Computed values

Ag1 Co3 (P-6m2, no. 187), Ag-site Au, sublattice concentration 1/9
functional: r²SCAN
a: 2.625 Å
unit-cell edge length c: 8.452 Å
change in average atomic volume: 0.577 %

Sn5Ge9 (Imm2), Si substituting for Ge (site 7 of 9), 1 in 18
functional: r²SCAN
a: 4.229 Å
unit cell dimension b: 4.238 Å
unit-cell edge length c: 42.14 Å
mean dopant–neighbour distance over the 4 closest atoms: 2.596 Å
change in average atomic volume: -0.417 %

Al2 Ni3 Pt4 (C2/m, no. 12)
functional: r²SCAN
a: 8.059 Å
unit cell dimension b: 3.853 Å
unit-cell edge length c: 7.906 Å

Bi1 Li2 O6 Ta1 (R3, no. 146), Ta-site Hf, sublattice concentration 1/7
functional: r²SCAN
a: 5.220 Å
unit-cell edge length c: 14.06 Å
mean dopant–neighbour distance over the 6 closest atoms: 2.071 Å
change in average atomic volume: 0.693 %

Ta2Mo2Se5Te3 (P3m1), P substituting for Te (site 1 of 3), 1 in 9
functional: r2SCAN+rVV10
a: 3.452 Å
unit-cell edge length c: 26.84 Å
mean dopant–neighbour distance over the 3 closest atoms: 2.452 Å
change in average atomic volume: -1.024 %

Ag3 Mg3 Pd2 (P-62m, no. 189)
functional: r²SCAN
a: 7.280 Å
unit-cell edge length c: 2.991 Å

bismuth selenobromide (BiSeBr), 2D slab
functional: HSE
a: 4.141 Å
thickness t measured between outermost atomic centres: 3.426 Å

Hf3 Si2 (P4/mbm, no. 127), Si-site Sn, sublattice concentration 1/12
functional: r²SCAN
a: 7.055 Å
unit-cell edge length c: 3.672 Å
mean dopant–neighbour distance over the 9 closest atoms: 2.837 Å
change in average atomic volume: 1.878 %

Fe3Co4NiB4 (Cm), Mn substituting for Fe (next to 4 B, 5 Co, 3 Fe and 3 Ni), 1 in 9
functional: r²SCAN
a: 7.087 Å
unit cell dimension b: 4.165 Å
unit-cell edge length c: 7.177 Å
mean dopant–neighbour distance over the 15 closest atoms: 2.483 Å
change in average atomic volume: 0.350 %

Hf1 O8 Si2 Ti1 (Immm, no. 71)
functional: r²SCAN
a: 5.736 Å
unit cell dimension b: 6.268 Å
unit-cell edge length c: 6.424 Å

As2 Ba2 Pt1 (C2/m, no. 12), As-site Te (3-fold site), sublattice concentration 1/12
functional: r²SCAN
a: 12.21 Å
unit cell dimension b: 4.330 Å
unit-cell edge length c: 11.80 Å
mean dopant–neighbour distance over the 3 closest atoms: 2.726 Å
change in average atomic volume: 1.615 %

H1 In1 O3 S1 (P-1, no. 2)
functional: r²SCAN
a: 3.775 Å
unit cell dimension b: 6.434 Å
unit-cell edge length c: 6.446 Å
mass density: 4.280 g/cm^3
average nearest-neighbor distance: 1.639 Å
mean separation ⟨d⟩ between indium and its 6 closest neighbors: 2.103 Å

Ge1 Rh1 Sc2 Si1 (C2/m, no. 12)
functional: r²SCAN
a: 10.12 Å
unit cell dimension b: 4.047 Å
unit-cell edge length c: 9.619 Å

Cd3 Mg1 S4 (P-4m2, no. 115), S-site Cl (next to 2 Cd and 2 Mg), sublattice concentration 1/16
functional: r²SCAN
a: 4.153 Å
unit-cell edge length c: 11.68 Å
mean dopant–neighbour distance over the 4 closest atoms: 2.719 Å
change in average atomic volume: 1.903 %

Ge6 Sn1 (P-1, no. 2)
functional: GGA-PBEsol
a: 4.103 Å
unit cell dimension b: 9.171 Å
unit-cell edge length c: 10.05 Å

Ba6 Mg7 (R-3m, no. 166)
functional: r²SCAN
a: 6.814 Å
unit-cell edge length c: 37.95 Å